Calculated properties

[HSE06 ΔSCF on r²SCAN geometries] InGaZnO4 (indium gallium zinc oxide) in #10, hafnium-for-gallium substitution (Hf_Ga), Ga and Zn ordered in rows, charge +1, atom: O with 1 Ga at 1.90 Å, 1 Hf at 1.99 Å and 2 Zn at 2.01 to 2.44 Å, 2.0 Å from the defect (remark: such values missed their lab check): O 1s XPS chemical shift vs. the equivalent site in the defect-free crystal = 0.56 eV, O 1s core-level binding energy shift relative to the average over O sites in the perfect crystal = 0.83 eV